First-principles data

alpha-Bi2Se3, Co interstitial, Δμi = 0 for all elements, relative to the elemental phases by rev-vdW-DF2 with HSE06 band edges (remark: a lower state may be missing; not checked against measurements) => formation energy with the Fermi level at midgap 0.90 eV, stable charge state q at midgap EF 2 e
rhombohedral YOF (R-3m), Br substituting for O, Δμi = 0 for all elements, relative to the elemental phases by HSE06 (remark: not checked against measurements) => formation energy with the Fermi level at midgap 5.07 eV, stable charge state q at midgap EF 1 e, ΔEf(q = +1) with the Fermi energy at the VBM 1.75 eV, ΔEf(q = 0) with the Fermi energy at the VBM 7.32 eV, ΔEf(q = -1) with the Fermi energy at the VBM 13.26 eV
Ga7AlAs8 (F-43m), Pt on Al's site, an ordered alloy, with the pure elements as reservoirs by rev-vdW-DF2 with HSE06 band edges (remark: not checked against measurements) => formation energy with the Fermi level at midgap 2.07 eV, stable charge state q at midgap EF 0.00 e
Al4Sb3As (P-43m), interstitial Ta, an ordered alloy, with the pure elements as reservoirs by r2SCAN+rVV10 with HSE06 band edges (remark: a lower state may be missing; not checked against measurements) => formation energy with the Fermi level at midgap 2.73 eV, stable charge state q at midgap EF 2 e